Computed values

Task: estimate the r2SCAN result for an In atom (bonded to 5 O; 3.58 Å from the defect) at an O vacancy with one H 3.3 Å away (charge -1; as H on metal; the missing O was bonded to 2 Ga and 1 Zn; the metals nearest to the vacant site are Ga at 1.6 Å, In at 2.0 Å, Ga at 2.2 Å, Zn at 3.3 Å and In at 3.7 Å) in amorphous In-Ga-Zn oxide (In:Ga:Zn = 10:1:1) (remark: not checked against measurements; a learned potential made the glass; it may ionize in a larger cell; metals trap two of the electrons, and in HSE06 such forms are almost never as stable as charge +1; includes a lasting rearrangement of the glass; without the cell's charged background, about 0.2 eV higher per unit of positive charge; with the core hole its sign may differ).
Answer: In 1s XPS binding energy shift (initial-state approximation) referenced to the mean of all In sites in the defect-free film 0.23 eV and In 1s binding energy shift without final-state effects, relative to the same atom in the absence of the defect 0.13 eV

Task: estimate the PBEsol result for the band of the rock of CH3 bonded to N (the 4th highest in wavenumber of 4 such; 3 modes per cell) at the reacting site after the step Hf-O-H* + SiH(NMe2)3 → Hf-O-SiH(NMe2)2* + HNMe2 (earlier: HfCl4 binds at O-H and loses Cl as HCl, then H2O replaces the grafted group's Cl with OH, releasing HCl (three times)) on α-cristobalite SiO2(101) with 4.9 single silanols per nm² (1.6 nm² cell) (remark: not checked against measurements; the product may have lower forms).
Answer: infrared intensity per cell for polarization perpendicular to the surface 4.8 km/mol

Q: What does rev-vdW-DF2 give for CH₂CHCHCO on the Al/Ru-terminated (110) surface of RuAl (remark: this method missed its lab check on binding energies)?
A: The harmonic ΔG_ads at 200 °C, 10 Pa is -1.34 eV, the harmonic ΔG_ads at 300 °C, 10 Pa is -1.03 eV and the harmonic ΔG_ads at 400 °C, 10 Pa is -0.72 eV.

Q: What does r2SCAN+rVV10 give for a surface W atom (bonded to 10 W, and to Cl and Ti of the adsorbate; 0.1 Å above the adsorbate-free surface's top heavy atom; one of 2 alike) beside the adsorbed product of the step TiCl2* → TiCl* + Cl* (earlier: TiCl4 dissociates at its bond to Cl, then the fragment gives Cl to the face) on clean W(110) (surface coverage 0.88 nm⁻²) (remark: the product may have lower forms)?
A: The shortest W–W bond length is 2.68 Å, the largest bonded W–W distance is 3.20 Å, the interatomic distance of the W-Cl bond (substrate to adsorbate) is 2.49 Å and the interatomic distance of the W-Ti bond (substrate to adsorbate) is 2.99 Å.

Q: What does B3LYP-D4/C-PCM with no outer waters give for aqueous [WCl5(H2O)]⁻ (octahedral, triplet) (remark: a species may have a lower form)?
A: The O–H distance for the bond involving the most positive hydrogen atom is 0.974 Å, the zero-point vibrational energy is 80.5 kJ mol⁻¹ and the tungsten coordination number (CN) is 6.

Q: What does PBEsol ΔSCF on HSE06 geometries give for a Si atom (bonded to 3 O at 1.61 to 1.63 Å and 1 Si at 2.36 Å; 1.4 Å from the defect's centre; 3.5 Å into the amorphous SiO2 from the interface at the C face (000-1) of 4H-SiC) at an O vacancy (charge 0; 3.4 Å into the amorphous SiO2 from the interface at the C face (000-1) of 4H-SiC) in a stack of nitrogen-containing SiO₂ on the ±(0001) surfaces of 4H-SiC (remark: atoms' shifts narrowly missed their lab check; one small model of the interface; the frozen core made Si's shifts 12% too large in test molecules; includes this model's interface dipole)?
A: The Si 2p XPS chemical shift from the mean binding energy in the defect-free 4H-SiC interior is 1.63 eV, the Si 2p ΔBE (initial-state part, ref. mean BE inside 4H-SiC without the defect) is 0.49 eV and the screening contribution to the Si 2p binding-energy shift, referenced to the average peak position inside the 4H-SiC without the defect is 1.14 eV.

Task: estimate the RPBE//rev-vdW-DF2 result for the NO* → N* + O* elementary step on the (110) facet of ZrAl₃ in the D0₂₃ structure (Al termination).
Answer: reaction barrier measured from the adsorbed reactant 0.15 eV

Task: estimate the PBEsol result for a (110) rs-MgO/rs-ZnO SL (repeat unit of 1 then 1 cation planes, zero applied stress, space group P4/mmm, axes a ≤ b of the pseudocubic cell) (remark: not checked against measurements).
Answer: lattice parameter a 4.244 Å, b-axis length 4.244 Å, c 4.235 Å and formula-unit volume 19.07 Å3

Q: What does r2SCAN on HSE06 geometries give for Pt replacing Si in 3C-SiC (3C polytype, charge +1, spin 1/2, about C1 symmetry, nucleus: Si with 4 C at 1.88 Å, 3.1 Å from the atom with the most spin)?
A: The atomic spin population (Voronoi partitioning) is 0.006 electrons.

Task: estimate the HSE06 result for Rh replacing Ga in zinc-blende GaSb [F4̄3m].
Answer: q_min (lowest stable charge state) -1 e

Q: What does HSE06 on r2SCAN+rVV10 geometries give for an anti-aligned MgCl₂-on-SnS₂ bilayer in the AbC AcB registry (site letters run upward, cations lowercase and anions uppercase, layers constrained to equal in-plane lattice constants) (remark: not checked against measurements)?
A: The computed band gap Eg is 2.46 eV.

Task: estimate the r2SCAN+rVV10 result for a single C adatom on Fe(100) (remark: this method missed its lab check on barriers).
Answer: activation energy for adatom hopping along the easiest direction 1.329 eV